DFT results

Calculations on rhombohedral CsRbPdH2 (R3m) with GGA-PBEsol yield an incompressibility of 13 GPa.
With GGA-PBEsol, we obtain for trigonal LaYO3 (P-3m1) (uniaxial strain ∥ [0001]: -1%) a ΔE vs. the undeformed cell of 0.552 meV/atom and a σ (uniaxial, tension positive) of -1.071 GPa.
Calculations on tetragonal TaAu (P4/nmm) with LAK yield an electronic DOS in a window of about ±0.2 eV centered on the Fermi energy of 1.021 states/eV per atom and an average v_F of 3.210 10⁵ m/s.
With r²SCAN, we obtain for tetragonal La2Mn2O3Te2 (I4/mmm) (-1.6% isotropic strain within the (100) plane) a mean atomic volume of 20 A^3/atom.
Calculations on In4NSb3 (Pmm2) with HSE yield a maximum zone-centre phonon frequency ω_max of the modelled cell of 486.1 cm⁻¹.
Calculations on tetragonal SnTiGe2Te2 (P4mm) (uniaxial strain ∥ [001]: -1.2%) with HSE yield an electronic DOS in a window of about ±0.2 eV centered on the Fermi energy of 0.311 states/eV per atom, a ΔE vs. the undeformed cell of 0.887 meV/atom and a σ (uniaxial, tension positive) of -1.046 GPa.
Calculations on monoclinic TaTiGe2Si2 (C2) with HSE yield an electronic DOS in a window of about ±0.2 eV centered on the Fermi energy of 0.224 states/eV per atom.
With r2SCAN+rVV10, we obtain for monoclinic PbBrCl (P21/m) a mean atomic volume of 31 A^3/atom.